{"formula": "C36H16N4O2", "sg": "No. 2", "xc": "r2SCAN+rVV10", "conduction-band effective mass [m_0]": 2.90}
{"formula": "CuTeF6", "sg": "No. 2", "xc": "r2SCAN meta-GGA", "conduction-band effective mass [m_0]": 1.30}
{"formula": "C6H5Cl3Se", "sg": "P-1", "xc": "r2SCAN+rVV10", "conduction-band effective mass [m_0]": 1.30}
{"formula": "HgTl2I2F2", "sg": "No. 12", "xc": "r2SCAN+rVV10", "conduction-band effective mass [m_0]": 1.70}
{"formula": "Re2VO9", "sg": "No. 36", "xc": "r2SCAN+U+rVV10", "conduction-band effective mass [m_0]": 3.10}
{"formula": "GaCuBrCl3", "sg": "No. 1", "xc": "r2SCAN+rVV10", "conduction-band effective mass [m_0]": 0.50}
{"formula": "Pa2CsBr8", "sg": "No. 2", "xc": "r2SCAN+rVV10", "conduction-band effective mass [m_0]": 8.40}
{"formula": "VK2Te3", "sg": "No. 2", "xc": "r2SCAN+rVV10", "conduction-band effective mass [m_0]": 6.10}
{"formula": "BaCaFeN2", "sg": "C2/m", "xc": "r2SCAN meta-GGA", "conduction-band effective mass [m_0]": 2.70}
{"formula": "NaCr3O8", "sg": "C2/m", "xc": "r2SCAN+U", "conduction-band effective mass [m_0]": 4.50}
{"formula": "Rb3PbCl5", "sg": "Pnma", "xc": "r2SCAN+rVV10", "conduction-band effective mass [m_0]": 2.90}
{"formula": "half-Heusler TiCoAs", "sg": "F-43m", "xc": "r2SCAN meta-GGA", "conduction-band effective mass [m_0]": 2.40}
{"formula": "Er2PoS2", "sg": "Immm", "xc": "r2SCAN+rVV10", "conduction-band effective mass [m_0]": 0.64}
{"formula": "SrCuF5", "sg": "C2/c", "xc": "r2SCAN meta-GGA", "conduction-band effective mass [m_0]": 3.80}
{"formula": "PuTh2Ca3N6", "sg": "No. 12", "xc": "r2SCAN meta-GGA", "conduction-band effective mass [m_0]": 8.70}
{"formula": "C8H14I2N2", "sg": "Cmce", "xc": "r2SCAN+rVV10", "conduction-band effective mass [m_0]": 17.00}